DFT results

We ran HSE06 on TaCs3S2Se2 (Fmm2) (-2% biaxial strain parallel to (001)) and found that its maximum distance from S to its first-shell neighbors is 2.251 Å and its out-of-plane strain ε⊥ for the (001) orientation is 1.216 %.
When Zn6SeSTe4 (I222) (-1.6% biaxial strain parallel to (010)) is calculated with HSE06, the maximum distance from S to its first-shell neighbors is 2.442 Å and the out-of-plane strain ε⊥ for the (010) orientation is 1.305 %.
When NiGa2S4 (C2/m) (-3% uniaxial strain along [010]) is calculated with rVV10, the maximum distance from S to its first-shell neighbors is 2.420 Å and the average Poisson strain is 0.692 %.
We ran r²SCAN on CdCu2GeSSe3 (Cm) (pressure: 2 GPa) and found that its maximum distance from S to its first-shell neighbors is 2.545 Å and its volume change is -2.769 %.
When Be2Li3NaS4 (Cm) (pressure: 2 GPa) is calculated with HSE06, the maximum distance from S to its first-shell neighbors is 2.134 Å and the volume change is -4.013 %.
We ran HSE06+D3 on SO2 (P1) (pressure: 1 GPa) and found that its maximum distance from S to its first-shell neighbors is 1.428 Å and its volume change is -11.85 %.
When VCsS2 (C2/c) (uniaxially strained by -2% along [010]) is calculated with PBEsol, the maximum distance from S to its first-shell neighbors is 2.223 Å and the average Poisson strain is 0.509 %.
When Pb3S2Se (C2/c) (-0.8% biaxial strain in the (001) plane) is calculated with r²SCAN, the maximum distance from S to its first-shell neighbors is 3.035 Å and the out-of-plane strain ε⊥ for the (001) orientation is 0.819 %.
When Ba4SeS2Te (Pmmm) (uniaxially strained by +0.5% along [001]) is calculated with r²SCAN, the maximum distance from S to its first-shell neighbors is 3.358 Å and the average Poisson strain is -0.143 %.
When GaAlIn2S4 (Cm) (-0.5% biaxial strain parallel to (010)) is calculated with r²SCAN, the maximum distance from S to its first-shell neighbors is 2.308 Å and the out-of-plane strain ε⊥ for the (010) orientation is 0.195 %.
We ran r²SCAN on In2S (Cmcm) (-1.5% biaxial strain in the (001) plane) and found that its maximum distance from S to its first-shell neighbors is 2.988 Å and its out-of-plane strain ε⊥ for the (001) orientation is 0.290 %.
We ran HSE06 on AuLa3S6 (P-1) (-2.4% biaxial strain parallel to (001)) and found that its maximum distance from S to its first-shell neighbors is 2.903 Å and its out-of-plane strain ε⊥ for the (001) orientation is 3.095 %.
We ran r²SCAN on TlInS (Cmcm) (-1.6% biaxial strain in the (001) plane) and found that its maximum distance from S to its first-shell neighbors is 2.584 Å and its out-of-plane strain ε⊥ for the (001) orientation is 0.151 %.
When HfS3 (P21/m) (uniaxially strained by +1% along [100]) is calculated with HSE06+D3, the maximum distance from S to its first-shell neighbors is 2.715 Å and the average Poisson strain is -0.110 %.
When CoC2N2S2 (C2/m) (pressure: 1 GPa) is calculated with r2SCAN+rVV10, the maximum distance from S to its first-shell neighbors is 1.639 Å and the volume change is -3.829 %.
We ran r2SCAN+D3(BJ) on Al2S3 (C2/m) (-1% biaxial strain parallel to (001)) and found that its maximum distance from S to its first-shell neighbors is 2.295 Å and its out-of-plane strain ε⊥ for the (001) orientation is 0.527 %.